Computed values

Si(100)-(2×1), with one H on each dimer atom, reaction Si-H* + PCl3 → Si-PCl2* + HCl (ligand exchange on a hydrogen-ended surface), 1.18 nm² cell | transition-state theory on HSE06-D3(BJ)//r2SCAN+rVV10 with a ωB97M-V cluster correction (remark: not checked against measurements; a lower path may exist) | log10 k for the surface reaction of the adsorbed reactant (k in s⁻¹, 300 °C) -7.6 | log10 k for the surface reaction of the adsorbed reactant (k in s⁻¹, 400 °C) -4.6
α-cristobalite SiO2(101) with 4.9 single silanols per nm², reaction O-W(NtBu)2(NMe2)* + NH3 → O-W(NtBu)2(NH2)* + HNMe2 (co-reactant's ligand exchange; following O-H* + W(NtBu)2(NMe2)2 → O-W(NtBu)2(NMe2)* + HNMe2; the grafted W is bonded to one O of the surface), 1.63 nm² cell | transition-state theory on r2SCAN+rVV10 (remark: this method missed its lab check on barriers; a higher saddle may lie on the way; the products lie above the transition state) | log10 k for the surface reaction of the adsorbed reactant (k in s⁻¹, 300 °C) 3.8 | log10 k for the surface reaction of the adsorbed reactant (k in s⁻¹, 400 °C) 4.9
Ge(001)-(2×1), bare except at the reaction site, reaction Al(CH3)2* → AlCH3* + CH3* (decomposition of an adsorbed fragment; the group's CH3 moves to a surface Ge atom that is three or more bonds from its site, and its Al atom bonds to a surface Ge atom that is two bonds from its site) at the two atoms of one dimer (Ge-Al(CH3)2 and Ge-CH3), 2.56 nm² surface cell | transition-state theory on rev-vdW-DF2//r2SCAN+rVV10 (remark: r2SCAN+rVV10 missed its lab check on barriers; a state with two lone dangling bonds may have a lower, spin-polarized form) | base-10 logarithm of the barrier-crossing rate constant in s⁻¹ at 300 °C 6.8 | base-10 logarithm of the barrier-crossing rate constant in s⁻¹ at 400 °C 7.6 | base-10 logarithm of the barrier-crossing rate constant in s⁻¹ at 500 °C 8.1
α-Al2O3(0001) bearing 15.3 bridging OH per nm² (hydroxylated), reaction O-H* + SiI4 → O-SiI3* + HI (first ligand exchange), 1.37 nm² supercell | transition-state theory on rev-vdW-DF2//r2SCAN+rVV10 (remark: r2SCAN+rVV10 missed its lab check on barriers) | log10 k for the surface reaction of the adsorbed reactant (k in s⁻¹, 300 °C) 2.6 | log10 k for the surface reaction of the adsorbed reactant (k in s⁻¹, 400 °C) 4.1
unfunctionalized a-HfO2, reaction HfCl4 → HfCl3* + Cl* (dissociative adsorption), 1.19 nm² supercell | transition-state theory on r2SCAN+rVV10 (remark: this method missed its lab check on barriers; a higher saddle may lie on the way; a lower path may exist; one patch of a glass that a learned potential made) | log10 k for the surface reaction of the adsorbed reactant (k in s⁻¹, 100 °C) -3.0 | log10 k for the surface reaction of the adsorbed reactant (k in s⁻¹, 200 °C) 0.3 | log10 k for the surface reaction of the adsorbed reactant (k in s⁻¹, 300 °C) 2.4 | log10 k for the surface reaction of the adsorbed reactant (k in s⁻¹, 400 °C) 3.9
Co(0001) surface, no adsorbates or surface termination groups, reaction SiH2Cl* → SiH2* + Cl* (further dissociation; following SiH2Cl2 → SiH2Cl* + Cl*; the grafted Si is bonded to three Co of the surface), 0.84 nm² surface cell | transition-state theory on RPBE//r2SCAN+rVV10 (remark: not checked against measurements) | base-10 logarithm of the barrier-crossing rate constant in s⁻¹ at 100 °C 7.6 | base-10 logarithm of the barrier-crossing rate constant in s⁻¹ at 200 °C 8.7 | base-10 logarithm of the barrier-crossing rate constant in s⁻¹ at 300 °C 9.4 | base-10 logarithm of the barrier-crossing rate constant in s⁻¹ at 400 °C 9.9
(0001) surface of β-Si3N4 with 6.0 NH2 nm⁻² and 6.0 NH nm⁻², etch step (*N)2(*NH)Si(NH2) + HBr(g) → (*N)2(*NH)SiBr + NH3(g) (HBr replacing NH2), 1.50 nm² surface cell | transition-state theory on r2SCAN+rVV10 (remark: this method missed its lab check on barriers; a higher saddle may lie on the way; the saddle covers only a later part of the step) | log10 k (k in s⁻¹) at 25 °C, starting from the adsorbed state -19.3 | log10 k (k in s⁻¹) at 250 °C, starting from the adsorbed state -5.4 | log10 k (k in s⁻¹) at 600 °C, starting from the adsorbed state 2.1
hydroxylated rutile SnO2(110) (4.7 terminal OH nm⁻², 4.7 bridging OH nm⁻²), reaction O-Sn(NMe2)3* + O3 → O-Sn(NMe2)2(NMeCH2-OOOH)* (oxidant's insertion; following O-H* + Sn(NMe2)4 → O-Sn(NMe2)3* + HNMe2; the grafted Sn is bonded to one O and one OH of the surface), 1.29 nm² surface cell | transition-state theory on rev-vdW-DF2//r2SCAN+rVV10 (remark: not checked against measurements; one determinant describes ozone poorly; sensitive to the slab's thickness; the starting surface has a lower form) | log₁₀ of the first-order rate constant for crossing the barrier from an intermediate, in s⁻¹, at 100 °C 7.1 | log₁₀ of the first-order rate constant for crossing the barrier from an intermediate, in s⁻¹, at 200 °C 8.0 | log₁₀ of the first-order rate constant for crossing the barrier from an intermediate, in s⁻¹, at 300 °C 8.6 | log₁₀ of the first-order rate constant for crossing the barrier from an intermediate, in s⁻¹, at 400 °C 9.0
GaN(0001), with three F for every four top Ga atoms, ligand transfer F* + AlCl(CH3)2 → CH3* + AlFCl(CH3), which hands CH3 to a top Ga atom (originally bonded to 3 N and 3 F), 1.40 nm² cell | transition-state theory on r2SCAN+rVV10 (remark: this method missed its lab check on barriers; a barrierless path may exist; a bond has opened before the start, over an unknown barrier; other bonds change too; the polar slab has an unscreened field; the products lie above the transition state) | log10 k (k in s⁻¹) at 150 °C, starting from the adsorbed state 9.9 | log10 k (k in s⁻¹) at 250 °C, starting from the adsorbed state 10.4 | log10 k (k in s⁻¹) at 350 °C, starting from the adsorbed state 10.7
Al(111) surface, no adsorbates or surface termination groups, reaction NH2* → NH* + H* (ligand's decomposition on a metal; following NH3 → NH2* + H), 1.10 nm² surface cell | transition-state theory on rev-vdW-DF2//r2SCAN+rVV10 (remark: not checked against measurements) | base-10 logarithm of the barrier-crossing rate constant in s⁻¹ at 100 °C -0.4 | base-10 logarithm of the barrier-crossing rate constant in s⁻¹ at 200 °C 2.4 | base-10 logarithm of the barrier-crossing rate constant in s⁻¹ at 300 °C 4.3 | base-10 logarithm of the barrier-crossing rate constant in s⁻¹ at 400 °C 5.6
GaP(110) clean surface, reaction Be (adatom) + Ga (top layer) → Be (top layer) + Ga (adatom) (an adatom's exchange into the top layer), 1.25 nm² surface cell | transition-state theory on RPBE//r2SCAN+rVV10 (remark: not checked against measurements) | base-10 logarithm of the barrier-crossing rate constant in s⁻¹ at 400 °C 9.8 | base-10 logarithm of the barrier-crossing rate constant in s⁻¹ at 550 °C 10.3 | base-10 logarithm of the barrier-crossing rate constant in s⁻¹ at 700 °C 10.7
otherwise unpassivated Si(001)-(2×1) with Ge in the topmost layer, reaction SiH2Cl* → SiH2* + Cl* (decomposition of an adsorbed fragment; the group's Cl moves to a surface Ge atom that is three or more bonds from its site, and its Si atom bonds to a surface Ge atom that is two bonds from its site) at the two atoms of one dimer (Ge-SiH2Cl and Ge-Cl), 2.36 nm² surface cell | transition-state theory on HSE06-D3(BJ)//r2SCAN+rVV10 (remark: r2SCAN+rVV10 missed its lab check on barriers; the reference surface relaxed to a lower form) | base-10 logarithm of the barrier-crossing rate constant in s⁻¹ at 400 °C 6.1 | base-10 logarithm of the barrier-crossing rate constant in s⁻¹ at 600 °C 7.4 | base-10 logarithm of the barrier-crossing rate constant in s⁻¹ at 800 °C 8.2 | base-10 logarithm of the barrier-crossing rate constant in s⁻¹ at 1000 °C 8.8
ZrO2(001) (monoclinic, clean surface), etch step *OH + *OH → *O + H2O(g) (H2O forming from OH and a neighbouring OH; once the site has reacted with 2 HCl), 1.07 nm² surface cell | transition-state theory on HSE06-D3(BJ)//r2SCAN+rVV10 (remark: not checked against measurements; the initial surface may have a lower form; the products lie above the transition state; the surface is metastable, as it has a lower form) | log₁₀[k(25 °C)/s⁻¹] for the barrier-crossing step -7.9 | log₁₀[k(250 °C)/s⁻¹] for the barrier-crossing step 1.1 | log₁₀[k(600 °C)/s⁻¹] for the barrier-crossing step 5.9
otherwise adsorbate-free GaAs(110) surface, reaction Al(CH3)2* → AlCH3* + CH3* (decomposition of an adsorbed fragment; the group's CH3 moves to a surface Ga atom that is bonded to its site, and its Al atom bonds to a surface As atom that is two bonds from its site) at two bonded surface atoms (Ga-CH3 and As-Al(CH3)2), 1.35 nm² surface cell | transition-state theory on ωB97M-V//r2SCAN+rVV10 (remark: r2SCAN+rVV10 missed its lab check on barriers; the surface rearranged as it relaxed) | decadic logarithm of the kinetic constant in 1/s from the starting configuration of the reaction path at 400 °C 8.1 | decadic logarithm of the kinetic constant in 1/s from the starting configuration of the reaction path at 550 °C 8.9 | decadic logarithm of the kinetic constant in 1/s from the starting configuration of the reaction path at 700 °C 9.4
amorphous Si2N2O surface bearing 1.7 NH2 groups, 3.4 OH groups and 3.4 NH groups per square nanometer, etch step (*N)(*O)2Si(NH2) + HF(g) + H2O(g) → (*O)2SiF(NH2) + *NH + H2O(g) (HF breaking the Si-N back bond, with H2O as the proton's relay), reacting Si: initial d(Si-O) = 1.63, 1.64 Å, d(Si-N) = 1.71, 1.72 Å, 1.72 Å bond broken, 1.18 nm² supercell | transition-state theory on HSE06-D3(BJ)//r2SCAN+rVV10 (remark: r2SCAN+rVV10 missed its lab check on barriers; a higher saddle may lie on the way; its edge-sharing tetrahedra may be unusually reactive; one patch of a glass that a learned potential made; one site of one small amorphous model; the surface is metastable, as it has a lower form) | log₁₀ of the surface reaction rate constant k (s⁻¹) from the adsorbed state at 25 °C -10.5 | log₁₀ of the surface reaction rate constant k (s⁻¹) from the adsorbed state at 250 °C -0.8 | log₁₀ of the surface reaction rate constant k (s⁻¹) from the adsorbed state at 600 °C 4.3
clean Y2O3(111) slab with the bixbyite structure, ligand transfer O* + COF2 → O-COF* + F*, which hands F to a top Y atom (originally bonded to 5 O), 1.94 nm² surface cell | transition-state theory on HSE06-D3(BJ)//r2SCAN+rVV10 (remark: not checked against measurements; a higher saddle may lie on the way; the saddle covers only a later part of the step) | log10 k (k in s⁻¹) at 150 °C, starting from the adsorbed state 3.7 | log10 k (k in s⁻¹) at 250 °C, starting from the adsorbed state 5.6 | log10 k (k in s⁻¹) at 350 °C, starting from the adsorbed state 6.9